DFT-r2SCAN run on tetragonal MnFe₃Si₈ (P4/mmm) finished: atomic volume = 12.4 Å³/atom
DFT-r2SCAN run on Cu2HgSiS4 (Pmn21) finished: shear modulus = 30 GPa, E = 80.8 GPa
DFT-r2SCAN run on Ba3AlO5 (I4/mcm), (112) surface finished: surface energy = 0.71 J/m²
r2SCAN+U run on Magnéli phase V₅O₉ finished: theoretical density = 4.67 g/cm³, energy relative to the most stable decomposition products = 3 meV per atom, density of states at the Fermi level = 0.12 per eV per atom
r2SCAN+U run on triclinic Fe₇O₈ (P-1) finished: theoretical density = 5.44 g/cm³, energy relative to the most stable decomposition products = 69 meV per atom
r2SCAN+rVV10 run on trigonal NiAgBi₂ (P-3m1) finished: bulk modulus = 82 GPa
AFQMC on cohesion (against r2SCAN) run on tetragonal MgGa₂SnN₄ (I-4) finished: AFQMC correction to E_coh = 0.08 eV per atom
DFT-HSE06 run on cubic antiperovskite Ba₃AsN finished: calculated minimum vertical gap between the valence and conduction bands = 0.68 eV
DFT-r2SCAN run on NbV2O6 (P42/mnm) (remark: not an altermagnet) finished: current spin polarization along the optimal direction = 0.00 %, largest altermagnetic splitting between spin-up and spin-down bands = 0.00 eV, average altermagnetic spin splitting = 0.000 eV
DFT-r2SCAN run on Hf2TiN3 (P63/mmc) finished: formation energy per atom = -1.84 eV per atom
vdW-DF3-opt2 run on orthorhombic PdSeS (P2₁2₁2₁) finished: magnetic moment per atom = 0.00 Bohr magnetons per atom
DFT-r2SCAN run on cubic Mg₁₇Al₁₂ (I-43m) finished: theoretical density = 2.15 g/cm³, energy relative to the most stable decomposition products = 2 meV per atom, cohesive energy Ec = 2.51 eV per atom, density of states at the Fermi level = 0.34 per eV per atom
DFT-r2SCAN run on Li3Al(BO3)2 (P-1) finished: calculated band-gap energy = 5.72 eV
r2SCAN+rVV10 run on Ag2ZnSnTe4 (I-4) finished: bulk modulus = 47 GPa
DFT-r2SCAN run on monoclinic Zr₅Bi (P2₁/m), no spin finished: atomic volume = 23.3 Å³/atom
G0W0 with spin-orbit coupling run on monoclinic Ag₂ZnSnSe₂S₂ (C2) finished: calculated band-gap energy = 1.36 eV